Calculated properties

r2SCAN run on Sr2CoO2Cl2 (space group I4/mmm, No. 139) (remark: without LO-TO splitting) finished: highest zone-center phonon frequency = 505 cm-1
PBEsol run on Ca2AgCd (space group P4/mmm, No. 123) (remark: without LO-TO splitting) finished: highest zone-center phonon frequency = 194 cm-1
PBEsol run on Sr2AuO2I (space group R-3m) (remark: without LO-TO splitting) finished: highest zone-center phonon frequency = 590 cm-1
r2SCAN run on ZrSi2CGe2 (space group Imm2, No. 44), (100) plane strained biaxially by -1.5% (remark: without LO-TO splitting) finished: highest zone-center phonon frequency = 745 cm-1